First-principles data

BaGa2BiAs in P21/m by r²SCAN+rVV10 → bulk modulus 47 GPa
NaFeSe2 in P3m1 by DFT-r2SCAN → bulk modulus 34 GPa
β-MnO2 in P42/mnm by r²SCAN+U → bulk modulus 250 GPa; vs experiment: bulk modulus = 260 GPa (pyrolusite, isothermal)
TiMn2 Laves phase by DFT-PBEsol → bulk modulus 240 GPa
ScRhSi in Pnma by DFT-r2SCAN → bulk modulus 159 GPa
Mn2(CN2)S2 in C2/m by r²SCAN+rVV10 → bulk modulus 39 GPa
Mn2Ni2GaAs in P21/m by DFT-r2SCAN → bulk modulus 119 GPa
BiW2O7 in P2/c by r²SCAN+U → bulk modulus 101 GPa
VMn2 in P-3m1 by DFT-r2SCAN → bulk modulus 94 GPa
CsRbCu4F12 in Pmn21 by r²SCAN+rVV10 → bulk modulus 41 GPa
ordered Cd2AsI0.5Br0.5 in I-42m by r²SCAN+rVV10 → bulk modulus 37 GPa
CoNiAs in Amm2 by DFT-r2SCAN → bulk modulus 156 GPa